Computed values

When tin platinum selenide (SnPt$_2$Se$_6$) (C2/m, monoclinic) is calculated with r²SCAN+rVV10 (remark: doubtful), the density of states N(E) averaged over approximately E$_F$ ± 0.2 eV is 0.089 states/eV per atom.
We ran LDA on a 2D sheet of MgCuClBr3 (#8) (2-layer) and found that its density of states N(E) averaged over approximately E$_F$ ± 0.2 eV is 0.784 states/eV per atom and its largest local spin magnetic moment μ$_{spin}$ is 0.001 Bohr magnetons.
When intermetallic Au$_2$Cu (0001) (P-3m1, trigonal) (6.6 Å slab) is calculated with LDA (remark: doubtful: the k-mesh, or the interpolation on it, may be too coarse), the density of states N(E) averaged over approximately E$_F$ ± 0.2 eV is 0.310 states/eV per atom.
We ran GGA-PBEsol on the (110) surface of Sr (Im-3m) (16.5 Å film) (remark: doubtful) and found that its density of states N(E) averaged over approximately E$_F$ ± 0.2 eV is 1.133 states/eV per atom.
We ran RPBE on a (110) film of FeAl (about 8 Å thick, with Co for the outermost Al) and found that its density of states N(E) averaged over approximately E$_F$ ± 0.2 eV is 1.304 states/eV per atom, its DOS spin polarization near E$_F$ is -59.39 % and its largest local spin magnetic moment μ$_{spin}$ is 2.623 Bohr magnetons.
We ran LDA on intermetallic FePd (R-3m, rhombohedral) and found that its density of states N(E) averaged over approximately E$_F$ ± 0.2 eV is 0.962 states/eV per atom, its average band velocity magnitude at E$_F$ is 3.568 10⁵ m/s, its DOS spin polarization near E$_F$ is -70.37 % and its largest local spin magnetic moment μ$_{spin}$ is 2.953 Bohr magnetons. Measurements on FePd (CuAuI type, P4/mmm) find an ordered moment of 2.85 μB (for Fe).
When gamma''-Ni$_3$Nb (100) (3.6 Å slab) is calculated with vdW-DF-C09, the density of states N(E) averaged over approximately E$_F$ ± 0.2 eV is 1.450 states/eV per atom.
We ran GGA-PBE on titanium nickel germanide (TiNiGe$_2$) (Pmn2$_1$, orthorhombic) and found that its density of states N(E) averaged over approximately E$_F$ ± 0.2 eV is 0.421 states/eV per atom.
We ran rev-vdW-DF2 on a free-standing 2D crystal of TiSeTe (P3m1, trigonal) (1L nanosheet) and found that its density of states N(E) averaged over approximately E$_F$ ± 0.2 eV is 0.398 states/eV per atom.
When Ti$_3$CN$_2$ (10-10) (P-3m1, trigonal) (10.4 Å slab) is calculated with LDA, the density of states N(E) averaged over approximately E$_F$ ± 0.2 eV is 0.384 states/eV per atom.
When a (0001) thin film of Ni (thickness ~12 Å, Cu replacing the outermost Ni atoms) is calculated with r²SCAN, the density of states N(E) averaged over approximately E$_F$ ± 0.2 eV is 0.998 states/eV per atom, the DOS spin polarization near E$_F$ is -69.29 % and the largest local spin magnetic moment μ$_{spin}$ is 0.723 Bohr magnetons.
We ran GGA-PBEsol on intermetallic SrPtZnGa (11-20) (R3m, rhombohedral) (6.5 Å slab) and found that its density of states N(E) averaged over approximately E$_F$ ± 0.2 eV is 0.385 states/eV per atom.